| crystal | space group | system | theory | remark | result |
|---|---|---|---|---|---|
| ZnMoN2 | P63mc | +3% biaxial strain in the (10-10) plane, other dimensions held | DFT-PBEsol | - | D(E) averaged from about 0.2 eV below to about 0.2 eV above E$_{F}$ 0.063 states/eV per atom; E$_{strain}$ 35.25 meV/atom; average in-plane normal stress (+ tensile, − compressive) 16.69 GPa |
| Fr3CsAt4 | Im-3m | - | DFT-r2SCAN | - | electron band mass 0.22 m_e |
| CsAlTe$_{2}$ | C2/c | - | optPBE-vdW | - | hole effective mass m$_{h}$* harmonically averaged over directions 0.924 m_e |
| AgBiF$_{4}$ | I4$_{1}$/amd | biaxially strained by +1.6% in the (001) plane | r2SCAN+SOC | - | calculated min. direct gap 2.935 eV |
| Pd$_{3}$Cu | P4/mmm | - | DFT-HSE06 | - | D(E) averaged from about 0.4 eV below to about 0.4 eV above E$_{F}$ 0.775 states/eV per atom; highest phonon frequency at q = 0 for the cell used in the calculation 225.2 cm^-1 |
| HgTl$_{2}$PbCl$_{4}$ | C2/m | -3% biaxial (100) strain at constant perpendicular cell length | DFT-HSE06 | - | calculated min. direct gap 2.970 eV |
| ZnSnSSe | R-3m | - | DFT-PBEsol | without LO-TO splitting | highest-frequency Γ mode without LO–TO splitting 246 cm^-1 |
| HfCuSn | P6$_{3}$mc | +1% [1$\bar{1}$00] uniaxial strain | MACE-MPA-0 (machine-learned potential) | - | lowest q = 0 optical phonon frequency ν$_{opt}$ (minus sign if imaginary) 95.80 cm^-1 |